Formula & Space group & System & Theory & Remark & Apparent carrier concentration from the magnitude of the mean Hall coefficient at 295 K [×10²² cm⁻³] & Ratio of Hall mobility to mean free path (in nm) at 295 K [cm²/Vs] \\
\hline
Ta$_2$NiSe$_7$ & C2/m & r²SCAN geometry, b < a < c setting & PBEsol + Boltzmann transport with a constant mean free path & the same calculation in r2SCAN missed its lab check; without dispersion, so weakly bound layers or chains may lie too far apart; so anisotropic that a polycrystal's value can lie far from the mean & 0.207 & 2.88 \\